otherwise H-terminated Si(001)-2×1, band of the bend of SiH bonded to Ge and two Si (2 modes per cell) at the reacting site after the step Ge2H6(g) → Ge2H5* + H* (at the two atoms of one dimer (bare Si and bare Ge)), 2.4 nm² cell by r2SCAN+rVV10 (remark: the product may have lower forms) -> lowest harmonic frequency in the band 611 cm^-1, ω_harm (highest mode of the band) 626 cm^-1
wurtzite AlN (P63mc), Ge on Al's site next to a vacancy of Al, charge 0, spin 1, about C1 symmetry, nucleus: Al with 4 N at 1.87 to 1.91 Å, 4.6 Å from the atom with the most spin by hybrid DFT (HSE06) -> e²qQ/h of ²⁷Al 4.89 MHz, EFG asymmetry (Vxx − Vyy)/Vzz 0.12, integrated spin magnetization in the atom's Voronoi volume 0.000 electrons, l = 0 projected spin population in the atom's PAW sphere -0.003 electrons, integrated p spin density inside the atomic PAW sphere -0.005 electrons, Nd↑ − Nd↓ in the atom's PAW sphere 0.004 electrons
α-Al2O3 (R-3c), vanadium incorporated on the Al sublattice, charge 0, spin 1, about C3 symmetry, nucleus: O with 3 Al at 1.84 to 1.97 Å and 1 V at 1.95 Å, 1.95 Å from the atom with the most spin, mean of 3 alike by r2SCAN on HSE06 geometries (remark: in a test radical the isotropic part was over 25% off the all-electron value) -> isotropic ¹⁷O hyperfine constant A_iso 0.96 MHz, A_dip(¹⁷O) (A∥ = A_iso + 2A_dip) -1.35 MHz
gas-phase dissociative electron attachment e⁻ + RhCp(N2) → RhCp⁻ + N2 by CCSD(T)//ωB97X-D3(BJ) (remark: not checked against measurements; some of this molecule's thresholds have a large triples correction; a ground state's spin is unsure) -> thermodynamic threshold (T = 0 K) 0.10 eV
Re (P63/mmc), free-standing 0.48 nm diameter [10-10] nanowire, 6 atoms per repeat by PBEsol + non-self-consistent spin-orbit coupling on rescaled r2SCAN geometries (remark: functionals differ widely on its moments) -> DOS at EF 1.13 states/(eV atom)
B4 ZnO, B_O defect, charge +3, B relaxed off the site, like an interstitial beside a vacancy, no free-carrier scattering, 1e20 defects/cm³, averaged over directions by r2SCAN + T-matrix and Boltzmann transport (remark: this method missed its lab check on dopants that give free carriers; the defect's scattering is probably a little low) -> lattice thermal conductivity reduction at 300 K 62 %, defect-induced thermal resistivity at 300 K 34 m K/kW
rhombohedral LaAlO3, vacancy-mediated Cl diffusion on the O sublattice, path: the lowest for long-range travel, charge +3 by DFT-PBEsol (remark: the pair may not be bound; an unconfirmed saddle; not checked against measurements) -> Em 1.02 eV
SiC (P63mc), Cu on Si's site at the C core of the Frank partial of vacancy type, 4H polytype, Burgers vector 1/4[0001], line along ⟨11-20⟩, fault plane (0001), lowest core structure found, one defect per 12.3 Å of line by HSE06 on r2SCAN geometries (remark: not checked against measurements) -> stable q (core site, EF − EV = Eg/2) -1 e, lowest-formation-energy charge state in the bulk crystal, EF at midgap -1 e, core-site defect level (+2/+1) above bulk Ev 0.83 eV, core-site defect level (+1/-1) above bulk Ev 1.44 eV, (+1/0) transition level above the bulk valence band maximum for the defect in bulk material 0.04 eV, (0/-1) transition level above the bulk valence band maximum for the defect in bulk material 1.23 eV
the reaction H2O* → OH* + H* on Ru(0001) precovered with 2.9 tmm per nm², 1.02 nm² cell, tmm: trimethylenemethane by optB88-vdW//rev-vdW-DF2 (remark: the same calculation in rev-vdW-DF2 missed its lab check on clean surfaces' barriers) -> activation energy (Ea) relative to the adsorbed reactant state 0.68 eV, reverse barrier referenced to the products adsorbed separately 1.09 eV, Ea,app (from the gas-phase reactant) 0.45 eV
MgZnO2(Pmc21):Ga_Zn 12.5%, 2.6×10²¹ cm⁻³, ordered alloy, periodic array of neutral dopants, at the undoped r2SCAN lattice, no spin-orbit coupling by DFT (r2SCAN) (remark: the same calculation in HSE06 missed its lab check) -> calculated change in Eg with doping (host-like valence edge to host-like conduction edge) -0.098 eV
acidic Ge–O hydrolysis (cluster: Ge(OGeH3)(OH)2-OGeH3, model for: GeO2, etchant: aq. H3O⁺), 3 further explicit waters, etchant at 1 mol/L, an alternative to the lowest path found, associative path by LC-ωPBE-D3(BJ)/SMD//B3LYP-D4 (remark: this method missed its lab check; probably too high, as the hydronium must stay beside the bond) -> maximum Gibbs energy rise from the reactants or any minimum to a later transition state at 25 °C 55.3 kJ mol⁻¹
bare monoclinic HfO2(001), surface Hf atom (bonded to 6 O; 0.9 Å below the adsorbate-free surface's top heavy atom) beside reacted H2O2 (split into HO2 (on Hf) and H (on O)), coverage 0.95 per nm² by r2SCAN ΔSCF on r2SCAN+rVV10 geometries (remark: its lab check passed, but had no case like this; the surface is metastable, as it has a lower form; its calibration, in a metal, may not carry over; other products may be lower; less sure for a transition metal in a compound) -> Hf 4f7/2 core ionization energy (relative to the vacuum level of the surface with no adsorbate, calibrated using one experimental peak) 22.16 eV
the transition state of the gas-phase ligand exchange Co(acac)2 + SiH2I2 → Co(acac)I + SiH2IOC(CH3)(CHC(CH3)(O)), quartet path, step 2 of 2; acac: acetylacetonate by ωB97X-D3(BJ) -> r(Si–O) for the bond made in the reaction 1.82 angstrom, Mayer bond order (MBO) of the Si–O bond created during the reaction 0.66
wet chemical oxidation of the Cd-Se bond in CdSe (cluster model Cd(OH)(H2O)2-SeH) by aqueous H2O2, 3 further explicit waters, etchant at 1 mol/L, multistep oxidation by ωB97M-V/C-PCM//B3LYP-D4 (remark: this method missed its lab check; the change with temperature is unreliable; probably too high, as this functional overestimates saddles with a long O-O bond; the metal has fewer neighbors than in many solids, so may react far more easily than its film; the metal may hold too few waters; ωB97M-V's barriers on metals are below measured ones) -> log10 of the Eyring rate constant per bond (s⁻¹) at 80 °C and 1 M etchant -5.7
interstitial H near the HfO2/GaN(0001) interface, 4.6 Å into the amorphous HfO2 from interface 2, the N face, (000-1), of GaN against HfO2, bonded to 1 O at charge +1, bonded to 3 Hf at charge -1 by hybrid DFT (HSE06) (remark: one site in one model) -> total spin magnetic moment (q = -1) 0.00 Bohr magnetons, shortest bond length of the H atom, to Hf, charge state -1 1.990 angstrom, atomic charge of H in the intrinsic atomic orbital basis, charge state -1 -0.23 e
H_i in a-In-W-Zn-O (In:W:Zn = 3:1:2), Fermi level at the conduction band minimum, against ½H2 by HISS (remark: a learned potential made the glass; the activation energy is too high, to judge by measurements on In-Ga-Zn oxides) -> standard deviation across samples of the minimum formation energy plus long-range diffusion barrier, charge +1 0.07 eV
hydroxylated (001) surface of anatase TiO2 with 4.7 terminal OH groups per nm², C atom (bonded to 2 H and 2 C; one of 2 alike) of intact adsorbed butanal, coverage 0.78 per nm² by r2SCAN ΔSCF on r2SCAN+rVV10 geometries (remark: the real surface's full reconstruction is left out; at best metastable, as a reacted form is lower; a bond of the surface opens) -> C 1s core ionization energy (relative to the vacuum level of the surface with no adsorbate, calibrated using one experimental peak) 290.61 eV
amorphous In-Ga oxide (In:Ga = 1:2), 11 O atoms (those within 4 Å of the defect) at interstitial H (charge -1; as H on metal; nearest metals In at 1.8 Å, Ga at 2.3 Å, Ga at 2.5 Å, In at 3.0 Å and In at 3.1 Å) by DFT (r2SCAN) (remark: not checked against measurements; a learned potential made the glass; usually not the lowest form at this charge; without the cell's charged background, about 0.2 eV higher per unit of positive charge) -> average O 1s XPS binding-energy shift (initial-state approximation, referenced to the same atoms without the defect) -0.20 eV
bixbyite Y2O3, Ge_Y–Zr_Y, charge +1, spin 1/2, on the Y site with 6 O at a mean 2.28 Å and the Y site with 6 O at a mean 2.28 Å, about C1 symmetry, nucleus: O with 3 Y at 2.23 to 2.26 Å and 1 Ge at 2.46 Å, 2.46 Å from the atom with the most spin by hybrid DFT (HSE06) (remark: this charge is never the stable one) -> principal component of A(¹⁷O) with the smallest absolute value -36.7 MHz, oxygen-17 hyperfine interaction tensor eigenvalue with the middle absolute value -36.8 MHz, ¹⁷O principal hyperfine coupling constant (largest in magnitude) -79.5 MHz, core correction A1c to the ¹⁷O Fermi-contact hyperfine coupling 11.5 MHz
amorphous In-Zn-O with In:Zn = 1:5, O atom (neighbours Zn at 1.90 Å (which has 4 O), Zn at 1.95 Å (4 O), In at 2.06 Å (5 O); 2.81 Å from the defect) at an O vacancy holding two H (charge 0; as two H on metals; the missing O was bonded to 4 Zn; nearest metals Zn at 1.9 Å, Zn at 1.9 Å, Zn at 2.3 Å, Zn at 2.4 Å and Zn at 3.1 Å) by DFT (r2SCAN) (remark: not checked against measurements; a learned potential made the glass; with the core hole its sign may differ) -> initial-state chemical shift of the O 1s binding energy from its mean in the defect-free film -0.68 eV, initial-state chemical shift of the O 1s XPS binding energy from the same atom's defect-free value -0.64 eV
zinc-blende CdTe (F-43m), In_Cd–H_i, charge 0, atom: Te with 3 Cd at 2.81 Å and 1 In at 3.57 Å, 2.5 Å from the defect by HSE06 ΔSCF on r2SCAN geometries (remark: such values missed their lab check, which had only other elements) -> Te 3d XPS chemical shift relative to the defect-free host -0.30 eV
gaseous YCp2(SiH3)⁻, doublet, anion of: bis(cyclopentadienyl)(silyl)yttrium by ωB97X-D3(BJ) -> Hirshfeld atomic charge of Y 0.23 e, Hirshfeld partial charge on each cyclopentadienyl group -0.38 e, q_Hirshfeld(SiH3) -0.46 e, Hirshfeld spin density on Y 0.69, Hirshfeld spin population on each cyclopentadienyl ligand 0.13, integrated Hirshfeld spin density on the silyl group 0.04
HfSi2 (Cmcm), freestanding 0.97 nm thick membrane with (010) surface orientation, made, 6 atomic layers, both faces Si-terminated and cut 2.10 Å above the next Hf layer, 300 K, current along [100] by PBEsol on rescaled r2SCAN geometries (remark: not checked against measurements) -> Sharvin conductance per unit width with EF shifted by -0.2 eV 11.5 G₀/nm, Sharvin conductance per unit width with EF shifted by -0.1 eV 11.5 G₀/nm, Sharvin conductance per unit width with EF shifted by +0.1 eV 10.5 G₀/nm, Sharvin conductance per unit width with EF shifted by +0.2 eV 9.10 G₀/nm
hafnon (HfSiO4), W_Hf defect by r2SCAN with HSE06 band edges (remark: spin-orbit coupling matters here, and is left out; less sure for a partly filled d or f shell; an unsure finite-size correction; the host's gap may be too narrow) -> (-1/-4) thermodynamic transition level above the valence band edge 6.45 eV, (-1/-4) thermodynamic transition level below the conduction band edge 0.79 eV
carbon interstitial near the interface of nitrided SiO2 on polar 4H-SiC surfaces, 5.9 Å into the 4H-SiC from interface 1, the Si face, (0001), of 4H-SiC against nitrided SiO2, bonded to 1 C + 2 Si at charge +2, bonded to 1 C + 3 Si at charge -2 by HISS (remark: one site in one model; the same calculation in HSE06 missed its lab check) -> defect level (+2/+1) above EV of 4H-SiC 1.09 eV, defect level (+1/0) above EV of 4H-SiC 1.81 eV
P-for-Nb substitution in amorphous NbN, mean over sites by PBEsol on r2SCAN geometries (remark: not checked against measurements; a learned potential made the glass; some hops don't start from their lowest state; sites were chosen for an easy hop of the host's atom) -> ΔE‡ for the hop into a neighboring Nb vacancy 0.74 eV
single Co adatom on Cu(100) with Ir in a quarter of its top layer by DFT-PBEsol (remark: not checked against measurements; the adatom is partly embedded, or the surface buckles under it; probably depends on the cell's size; the added element's arrangement is assumed) -> activation energy for adatom exchange with a surface atom 0.483 eV
single F atom on suspended graphene containing a Stone–Wales defect, at the transition state for passing through by r2SCAN+rVV10 (remark: bonds of the sheet break open) -> net spin magnetisation 1 Bohr magnetons
non-crystalline In–Ga–Zn oxide with [In]:[Ga]:[Zn] = 3:1:1, defect-free, quenched sample 5 by LAK ΔSCF on r2SCAN geometries (remark: such values missed their lab check; a learned potential made the glass) -> shift in the average binding-energy separation (O 1s minus In 3d) with respect to crystalline In2O3 0.05 eV, change in the average O 1s − Ga 2p binding energy difference relative to crystalline β-Ga2O3 -0.39 eV, shift in the average binding-energy separation (O 1s minus Zn 2p) with respect to crystalline ZnO -0.50 eV
SiO2 on (001)-oriented Si0.5Ge0.5 strained to match the silicon lattice, Si atom (bonded to 2 Si at 2.31 to 2.34 Å and 1 Ge at 2.44 Å; 0.0 Å from the defect's centre; 0.7 Å into the Si0.5Ge0.5 from the interface) at a Si dangling bond (backed by two Si and one Ge, a centre of the Pb family) (charge -1; 0.7 Å into the Si0.5Ge0.5 from the interface) in a stack by r2SCAN ΔSCF on HSE06 geometries (remark: atoms' shifts narrowly missed their lab check; one small model of the interface; the alloy is an ordered stand-in; the frozen core made Si's shifts 12% too large in test molecules) -> Si 2p BE shift vs. the same atom without the defect -1.42 eV
shorted TiC/PbZr0.5Ti0.5O3/TiC ferroelectric capacitor (tetragonal P4mm film, all layers (001)-oriented), 16 cation planes thick, ending in (Zr,Ti)O2 below and PbO above, ordered alloy, rock-salt TiC strained to fit the film, abrupt single-domain model, polarized toward the top interface, at the interface that the polarization points toward by r2SCAN+rVV10 (remark: not checked against measurements; the electrode is strained by up to 7.7%) -> surface density of contacts between the film's Pb and the electrode's Ti 18.9 per nm², shortest distance from a film lead atom to an electrode titanium atom 2.82 angstrom, average contact length d_avg from lead in the film to titanium in the electrode 3.20 angstrom
clean Ir(111) surface, band of the rock of CH2 bonded to two C (the lower in wavenumber of 2 such; 2 modes per cell) at the reacting site after the step Ru(EtCp)2 → C14H17Ru* + H* (Ru(EtCp)2 dissociates at a C-H bond of an ethyl's CH3), 1.0 nm² cell by r2SCAN+rVV10 (remark: not checked against measurements; the product may have lower forms) -> IR intensity per cell with the field normal to the surface 7.5 km/mol